Simulation summary

| crystal | symmetry | system | functional | result |
|---|---|---|---|---|
| EuLaPt₂Zn₂ | P3̄m1 | - | PBEsol | mean density of states in a window of roughly ±0.2 eV centred on E_F 0.900 states/eV per atom; DOS spin polarization near E_F 34.55 %; highest spin magnetic moment among all atomic sites 6.701 μ_B |
| Ni₄GaAs₃ | P6̄m2 | - | HSE12s+SOC | mean density of states in a window of roughly ±0.2 eV centred on E_F 0.300 states/eV per atom |
| Ti₂ZnSi | P4/mmm | - | r2SCAN | mean density of states in a window of roughly ±0.2 eV centred on E_F 0.601 states/eV per atom; mean carrier speed at the Fermi energy 4.003 10⁵ m/s; ħω_p (directional average) 4.550 eV; ab-plane unscreened plasma frequency 5.185 eV; directionally averaged resistivity–mean free path product 10.91 10⁻¹⁶ Ω m²; bulk resistivity × MFP, basal plane 8.303 10⁻¹⁶ Ω m² |
| TaTiRu₃Co₃ | P4mm | - | rSCAN | mean density of states in a window of roughly ±0.2 eV centred on E_F 1.106 states/eV per atom |
| Nb₈Cr | I4/mmm | - | PBEsol | mean density of states in a window of roughly ±0.2 eV centred on E_F 1.338 states/eV per atom; Hill shear modulus 20.30 GPa; Young's modulus E in the Hill approximation 58.76 GPa; elastic constant C11 264.4 GPa; elastic constant C12 147.1 GPa; elastic constant C13 147.1 GPa |
| NiRhAl₂ | P3m1 | on the lattice of NiCuAl2 | PBEsol | mean density of states in a window of roughly ±0.2 eV centred on E_F 0.611 states/eV per atom; mean carrier speed at the Fermi energy 3.951 10⁵ m/s; ħω_p (directional average) 5.162 eV; ab-plane unscreened plasma frequency 5.779 eV; ħω_p,c 3.624 eV; directionally averaged resistivity–mean free path product 9.094 10⁻¹⁶ Ω m² |
| TiAuZn₂ | Fm3̄m | - | rSCAN | mean density of states in a window of roughly ±0.2 eV centred on E_F 0.713 states/eV per atom; mean carrier speed at the Fermi energy 2.886 10⁵ m/s |
| ZrAuAl | P6₃/mmc | +1.5% uniaxial strain along [11-20] | r2SCAN | mean density of states in a window of roughly ±0.2 eV centred on E_F 0.766 states/eV per atom; E(ε) − E(0) 2.531 meV/atom; uniaxial stress (tension positive) 2.416 GPa |
| SnHg₄Se₂Te₃ | R3m | on the lattice of SnPb4Se2Te3 | r2SCAN | mean density of states in a window of roughly ±0.2 eV centred on E_F 0.196 states/eV per atom |
| NiAuIn | F-43m | - | optB88-vdW | mean density of states in a window of roughly ±0.2 eV centred on E_F 0.568 states/eV per atom; mean carrier speed at the Fermi energy 7.037 10⁵ m/s |
| ZrGe | Fm3̄m | - | HSE06 | mean density of states in a window of roughly ±0.2 eV centred on E_F 0.176 states/eV per atom; mean carrier speed at the Fermi energy 6.139 10⁵ m/s |
| Nb₅Ag | Cmmm | on the lattice of Nb5Cu | r2SCAN+rVV10 | mean density of states in a window of roughly ±0.2 eV centred on E_F 0.885 states/eV per atom |
| Ti₂PtN | R3̄m | on the lattice of Ti2RhN | LDA | mean density of states in a window of roughly ±0.2 eV centred on E_F 0.578 states/eV per atom; mean carrier speed at the Fermi energy 3.377 10⁵ m/s |
| Mn₃Mo | Immm | -1.6% biaxial strain in the (001) plane | TM | mean density of states in a window of roughly ±0.2 eV centred on E_F 1.105 states/eV per atom; mean carrier speed at the Fermi energy 2.721 10⁵ m/s; DOS spin polarization near E_F 45.31 %; highest spin magnetic moment among all atomic sites 1.742 μ_B |
| Ca₃GaO | Pm3̄m | - | WC | mean density of states in a window of roughly ±0.2 eV centred on E_F 0.734 states/eV per atom |
| Sc₃NiAl₅ | P6̄2m | - | PBEsol | mean density of states in a window of roughly ±0.2 eV centred on E_F 0.364 states/eV per atom; Hill shear modulus 69.37 GPa; Young's modulus E in the Hill approximation 168.1 GPa; elastic constant C11 177.3 GPa; elastic constant C12 51.61 GPa; elastic constant C13 66.00 GPa |
| Ti₃V | Cmcm | - | WC | mean density of states in a window of roughly ±0.2 eV centred on E_F 1.234 states/eV per atom |
| TaZrVN₃ | P6̄ | - | PBEsol | mean density of states in a window of roughly ±0.2 eV centred on E_F 0.386 states/eV per atom; Hill shear modulus 153.4 GPa; Young's modulus E in the Hill approximation 388.5 GPa; elastic constant C11 477.5 GPa; elastic constant C12 199.5 GPa; elastic constant C13 134.6 GPa |
| Mg₂TaCu | I4/mmm | - | r2SCAN-L | mean density of states in a window of roughly ±0.2 eV centred on E_F 0.558 states/eV per atom |
| Hf₂V₃Ni | R3̄m | - | HSE06 | mean density of states in a window of roughly ±0.2 eV centred on E_F 0.638 states/eV per atom |
| TaNb₃C₃ | R3m | - | optB86b-vdW | mean density of states in a window of roughly ±0.2 eV centred on E_F 0.375 states/eV per atom |
| AgIn5 | P4/mmm | - | LDA | mean density of states in a window of roughly ±0.2 eV centred on E_F 0.432 states/eV per atom |
| Ta2NbAsP2 | Amm2 | - | PBEsol | mean density of states in a window of roughly ±0.2 eV centred on E_F 0.165 states/eV per atom; Hill shear modulus 124.5 GPa; Young's modulus E in the Hill approximation 309.5 GPa; ħω_p (directional average) 2.010 eV; directionally averaged resistivity–mean free path product 52.65 10⁻¹⁶ Ω m²; ν_H 0.243 |
| TiWRhAl3 | Amm2 | - | GAM | mean density of states in a window of roughly ±0.2 eV centred on E_F 0.622 states/eV per atom |